Within DFT (r2SCAN), rubidium iodate (RbIO3) (space group Pmn21) (remark: doubtful: two programs disagree under PBEsol) is found to have a heat of formation of -1.05 eV per atom.

Within MACE-MPA-0+D3(BJ) (machine-learned potential), Ba2SrIn2As4 (space group C2/m) is found to have a heat of formation of -0.85 eV per atom.

Pb4Si4Ge3C5 (space group Imm2) was studied in PET-MAD-S 1.6 (machine-learned potential), where its heat of formation equals 0.57 eV per atom.

Within DFT-PBEsol, MgLaZnIn (space group F-43m) is found to have a heat of formation of -0.35 eV per atom.